In3NP2 (space group P3m1, No. 156) by DFT-r2SCAN -> a-axis lattice constant 3.964 Å, c 9.779 Å, volumetric mass density 5.245 g/cm3, average nearest-neighbor distance 2.362 Å, smallest interatomic separation 2.170 Å
perovskite KMgF3 (space group Pm-3m), Sb substituting for Mg, 1 in 8 by DFT-PBEsol -> a-axis lattice constant 4.089 Å, average distance from the impurity site to the 6 nearest atoms 2.230 Å, change in average atomic volume 8.108 %
TiNbAlC (space group P-3m1), Zn substituting for Al, 12.5% Zn by DFT-PBEsol -> a-axis lattice constant 3.065 Å, c 13.76 Å, average distance from the impurity site to the 12 nearest atoms 2.964 Å, change in average atomic volume 0.012 %
Si2CGe (space group Pmn21), Al substituting for Si (4-fold site), 1 in 16 by DFT-PBEsol -> a-axis lattice constant 3.133 Å, b 7.433 Å, c 4.961 Å, d_avg (doped site to nearest atom) 1.960 Å, change in average atomic volume -2.073 %
Sc5AlN6 (space group C2/m, No. 12), hafnium dopant on a scandium site (site 1 of 3), sublattice concentration 1/10 by DFT-r2SCAN -> a-axis lattice constant 16.29 Å, b 3.136 Å, c 5.455 Å, average distance from the impurity site to the 6 nearest atoms 2.199 Å, change in average atomic volume -0.083 %
HfCoNiSi2 (space group I-4m2, No. 119), iron dopant on a cobalt site, sublattice concentration 1/5 by DFT-PBEsol -> a-axis lattice constant 3.684 Å, c 9.646 Å, average distance from the impurity site to the 4 nearest atoms 2.236 Å, change in average atomic volume 0.082 %
NbVN2 (space group P3m1) by DFT-PBEsol -> a-axis lattice constant 3.069 Å, c 5.690 Å, volumetric mass density 6.148 g/cm3, average nearest-neighbor distance 1.891 Å, mean nearest-neighbour (NN) distance of niobium for a coordination number of 4 2.076 Å
CaMn2PAs (space group P3m1, No. 156) by DFT (LDA) -> a-axis lattice constant 3.747 Å, c 6.733 Å
TiTaNb2N4 (space group P3m1, No. 156) by DFT-r2SCAN -> a-axis lattice constant 2.957 Å, c 10.94 Å
In6Ga2PAs7 (space group Pm, No. 6) by DFT-r2SCAN -> a-axis lattice constant 5.956 Å, b 4.223 Å, c 16.94 Å
hcp Re by DFT-PBE -> a-axis lattice constant 2.774 Å, c 4.481 Å [experimental value: a = 2.76, c = 4.458 Å (293 K)]
ScAlIn2N4 (space group P2/m, No. 10), cadmium dopant on an indium site (site 2 of 2), -1% biaxial strain in the (001) plane (indexed on the ordered cell), 1 in 8 by DFT-PBE -> a-axis lattice constant 5.469 Å, b 3.170 Å, c 5.553 Å, average distance from the impurity site to the 6 nearest atoms 2.335 Å, change in average atomic volume 0.101 %